First-principles data

We ran r2SCAN+SOC on the neutral barium self-interstitial in Ba2Zn3Ga4Sn (space group P-4m2) (30-atom cell, from the pure elements) (remark: doubtful: it includes the strain energy of another functional's geometry) and found that its formation energy is 2.62 eV.